DFT results

monoclinic In2Ti2O7 in C2/m, monoclinic
functional: PBEsol
lowest zone-centre optic mode frequency (negative when imaginary): 100.8 cm⁻¹
ε∞ (isotropic average): 4.551
directionally averaged long-wavelength refractive index: 2.133

tetragonal BaGa2Ge2(100) in I4/mmm, tetragonal, 13.4 Å thick film
functional: r2SCAN
mean nearest-neighbour distance: 2.729 Å
slab thickness between the outermost nuclei: 11.33 Å
separation of the closest pair of atoms: 2.501 Å

tetragonal ZrMoO4(110) in I41/amd, tetragonal, 8.8 Å thick film
functional: LDA
remark: doubtful
largest local spin magnetic moment μ_spin: 1.016 Bohr magnetons

rhombohedral thallium arsenic selenide (Tl3AsSe3) in R3m, rhombohedral, point defect Se_As (q = 0), 28-atom host supercell, chemical potentials taken from the elemental phases
functional: PBEsol
formation enthalpy: 0.97 eV

rhombohedral Y4N3(11-20) in R-3m, rhombohedral, 3.5 Å thick film
functional: HSE06
WF: 2.79 eV

monoclinic CaSb2F12 in C2, monoclinic, point defect O_i (q = 0), 45 atoms per supercell
functional: rVV10
calculated largest energy gap near the Fermi level: 3.251 eV
calculated HOMO-LUMO gap: 3.251 eV

tetragonal MgPd8(100) in I4/mmm, tetragonal, 16.5 Å thick film
functional: r2SCAN
mean nearest-neighbour distance: 2.729 Å
slab thickness between the outermost nuclei: 15.14 Å
separation of the closest pair of atoms: 2.697 Å

tetragonal Ti2In5 in P4/mbm, tetragonal, point defect Pd_In (site 2 of 2), on 1 of 20 sublattice sites
functional: HSE06
density of states within about 0.4 eV of the Fermi energy: 0.529 states/eV per atom